Simulation summary

1. Ba2MgH6 [R-3m]: HSE06 calculated direct band gap 3.90 eV, calculated fundamental gap including spin–orbit effects 3.90 eV
2. calcium yttrium nickel silicide Ca4YNi8Si2 [I41/a, no. 88], (100)-oriented surface: RPBE non-dissociative N2 adsorption energy with the RPBE functional -0.81 eV
3. technetium silicide Tc3Si [P42/n, no. 86]: PBEsol average volume per atom 13.7 A^3/atom
4. ordered K0.25Na1.75BaMgP2O8 [P1, no. 1]: HSE06 calculated energy gap 7.03 eV
5. Ag11 Al1 O16 P3 Tc1 [P1, no. 1]: HSE06 calculated energy gap 1.69 eV
6. Bi5NiPd10Te7 [P3m1]: r2SCAN bulk modulus B_0 80 GPa
7. yttrium cobalt manganese oxide Y2CoMnO6 [P21/c, no. 14]: HSE06 ΔH_f -2.72 eV atom⁻¹
8. O24 Si1 Sr8 Ti7 [R-3, no. 148], (21-31)-oriented surface: r2SCAN specific surface energy 1.45 J/m^2
9. iron cobalt silicide Fe2CoSi3 [Cmmm, no. 65]: r2SCAN calculated energy gap 0.00 eV
10. Sm2MnAlO6 [P21/c]: r²SCAN+U elastic shear modulus 93 GPa, elastic modulus 237 GPa
11. thorium magnesium aluminum silicide ThMgAl44Si14 [P4, no. 75]: r2SCAN magnetic moment per atom 0.00 μB/atom
12. Ba2 Hg1 O6 Te1 [C2/m, no. 12]: a fit to the RPA's screening (on r²SCAN's bands) inverse screening length μ 1.38 Å⁻¹
13. Mg-Nb-Rh-Ga compound Mg4NbRh4Ga [Cmmm, no. 65], (010)-oriented surface: learned potential, on a structure that it relaxed and DFT didn't E_ads(O) from an ML potential on its own relaxed geometry without DFT relaxation -1.40 eV, OH adsorption energy from a machine learning potential (structure relaxed with that potential, not DFT) -1.53 eV, O adsorption energy minus OH adsorption energy from a machine-learned potential (geometry optimised with that potential, not DFT) 0.13 eV
14. ordered In0.2Ga0.8Sb [I-4, no. 82], (100)-oriented surface: r2SCAN specific surface energy 0.62 J/m^2
15. hafnium nickel silver telluride Hf4NiAg2Te [Cmcm, no. 63]: r2SCAN average volume per atom 20.3 A^3/atom
16. yttrium niobium oxide YNb3O6 [P6322, no. 182]: r2SCAN ΔH_f -2.99 eV atom⁻¹